First-principles data

## a single Mo adatom at a close-packed step of Cu(100)
transition-state theory on PBEsol with r2SCAN+rVV10's prefactor results
remark: the same calculation in r2SCAN+rVV10 missed its lab check on barriers; the adatom is metastable, as it's lower once it enters or rearranges the surface; the prefactor is assumed, and may be tenfold off
push-out rate per path for descending the step at 25 °C: 460000 s⁻¹
push-out rate per path for descending the step at 100 °C: 1.1e+07 s⁻¹
push-out rate per path for descending the step at 250 °C: 3.7e+08 s⁻¹
push-out rate per path for descending the step at 400 °C: 2.7e+09 s⁻¹